AcCuMgS$_3$ (Cmcm, orthorhombic) was studied in HSEsol, where its theoretical least direct gap equals 1.84 eV, its density equals 5.51 g/cm³ and its energy above competing phases equals 167 meV/atom.